Simulation summary

Task: estimate the DFT (r2SCAN) result for magnesium on the silicon site at the undissociated screw dislocation in Si [Fd3̄m] (Burgers vector 1/2⟨110⟩, line along ⟨110⟩, core structure: glide set, reconstructed with a double period, one defect per 15.4 Å of line).
Answer: d_NN(Mg) at the dislocation core, q = 0 2.52 angstrom, q_Löwdin(Mg) at the dislocation core, defect charge q = 0 1.41 e, core-centre distance of the minimum-energy site, charge 0 3.8 angstrom and Voronoi excess volume, before segregation, of its most favourable core site at charge 0 1.9 %

Task: estimate the DFT (r2SCAN) result for Mg_Al at a perfect a-type screw dislocation in the basal plane in AlN [P6₃mc] (Burgers vector 1/3⟨11-20⟩, line along ⟨11-20⟩, core structure: shuffle set, in the middle of a six-membered ring, one defect per 12.4 Å of line).
Answer: d_NN(Mg), bulk, q = -1 2.02 angstrom and net charge on the magnesium atom from Löwdin population analysis, for the bulk defect with total charge -1 1.65 e